Calculated properties

[r2SCAN] Gd₂Ti₂O₇ (#12), (110) surface, outermost layer O, subsurface O and Gd: surface energy = 1.05 J/m2
[r2SCAN+rVV10] Cs2MnSnTe4 (Fddd), (010) surface, ending in 2 Te over Cs2MnSn: surface energy = 0.27 J/m2
[r2SCAN] half-Heusler YPdSb, (100) surface, outermost layer half a plane of Pd, subsurface YSb: surface energy = 1.11 J/m2
[r2SCAN] FeSeS (#31), (010) surface, outermost layer Se, subsurface Fe: surface energy = 1.12 J/m2